We ran r2SCAN+rVV10 with HSE06 band edges on I41/amd Sn(100) on Fm-3m GeTe(110) (remark: this method failed a lab check: a barrier's change between two metals on one substrate) and found that its electron barrier height is 0.286 eV and its hole barrier height is -0.00466 eV.
We ran r2SCAN with HSE06 band edges on a NiSi2 contact to InP(001) (remark: this method failed a lab check: a barrier's change between two contacts on one III–V crystal; this method failed a lab check: a barrier's change between two nitrides or other such compounds on Si or Ge) and found that its electron barrier height is 0.426 eV and its hole barrier height is 0.910 eV.